First-principles data

bare W(110), reaction Ru(tmm)(CO)3 → C7H5O3Ru* + H* (by C-H scission; Ru(tmm)(CO)3 = tricarbonyl(trimethylenemethane)ruthenium) at a full inhibitor layer of acetylacetone (enol) (bound by Hacac → C5H7O2* + ½ H2; 2.7 per nm²), less one molecule per cell,, 1.48 nm² cell; rev-vdW-DF2//r²SCAN+rVV10 (remark: not checked against measurements); apparent activation energy relative to the separated reactants -3.91 eV; barrier height measured from the adsorbed state 0.36 eV; ΔETS, inhibited minus uninhibited surface, each at its best site 1.09 eV; ΔEr for forming the adsorbed products from the non-interacting reactants -4.49 eV
alpha-cristobalite SiO2(101) with 4.9 surface hydroxyls per nm² present as single silanols, reaction O-[C3H9Si]* + MoO2Cl2 → O-MoOCl2(O[C3H9Si])* at a full inhibitor layer of (dimethylamino)trimethylsilane (bound by SiMe3(NMe2) + H* → SiC3H9* + C2H7N; 2.5 per nm²), less one molecule per cell,, 1.63 nm² cell; optB88-vdW//r²SCAN+rVV10 (remark: not checked against measurements); apparent activation energy relative to the separated reactants 1.38 eV; barrier height measured from the adsorbed state 2.19 eV; ΔEr for forming the adsorbed products from the non-interacting reactants -0.58 eV
clean (0001) facet of Ru, reaction Ru(EtCp)2 → C14H17Ru* + H* (by C-H scission; Ru(EtCp)2 = bis(ethylcyclopentadienyl)ruthenium) at a full inhibitor layer of trimethylamine (bound by NMe3 → C3H8N* + ½ H2; 3.2 per nm²), 1.57 nm² cell; optB88-vdW//r²SCAN+rVV10 (remark: not checked against measurements; an unconfirmed saddle); apparent activation energy relative to the separated reactants 0.48 eV; barrier height measured from the adsorbed state 1.43 eV; ΔETS, inhibited minus uninhibited surface, each at its best site 2.16 eV